First-principles data

orthorhombic IrCu3Al8 (space group C222) by SCAN → computed bandgap energy 0.00 eV
manganese aluminium boride MAB phase by LDA → net spin moment 0.12 μB/atom